Within r2SCAN meta-GGA, amorphous BN (sp²-bonded) containing one interstitial Ge atom (charge 0, mean over cells' lowest sites) (remark: this method missed its lab check; the glass is a bond-switching model; the guest binds to a flaw of the glass in some cells) is found to have a shortest Ge–X distance (X = any atom) of 2.01 Å.